GW (G₀W₀@r2SCAN) gives AlBiPAs (Cm) a theoretical VBM–CBM gap of 0.5 eV.